Computed values

Compound; Case; Theory; Remark; Arrhenius activation energy for reaction from the adsorbed state (250 °C) [eV]; log10[k(250 °C)/s⁻¹] for the adsorbed precursor state reacting; lg(k_rev/s⁻¹), T = 250 °C; log10 of the reactive uptake coefficient at 250 °C
amorphous SiO2 with 4.1 OH per nm²; "reaction O-H* + Mo(NMe2)4 → O-Mo(NMe2)3* + HNMe2 (Mo(NMe2)4 = tetrakis(dimethylamido)molybdenum) at a full inhibitor layer of acetic acid (bound by AcOH + OH* → C2H3O2* + H2O; 3.4 per nm²), less one molecule per cell,, 1.45 nm² cell, gas at 10 Pa"; transition-state theory on HSE06-D3(BJ)//r2SCAN+rVV10; "not checked against measurements; from a constrained structure, not a true saddle; one patch of a glass that a learned potential made; the slab has a lower form; with estimated vibrations"; 0.33; 9.9; 5.5; -8.3
amorphous Si3N4 with 4.3 NH2 and 4.3 NH per nm²; "reaction [C5H7O2]* + Hf(NO3)4 → NO3* + [C5H7O2]Hf(NO3)3 at a full inhibitor layer of acetylacetone (enol) (bound by Hacac + NH2* → C5H7O2* + NH3; 3.4 per nm²), 1.16 nm² cell, gas at 10 Pa"; transition-state theory on ωB97M-V//r2SCAN+rVV10; "not checked against measurements; a higher saddle may lie on the way; from a constrained structure, not a true saddle; its edge-sharing tetrahedra may be unusually reactive; one patch of a glass that a learned potential made; the slab has a lower form; with estimated vibrations"; 4.36; -28.9; -19.0; -34.7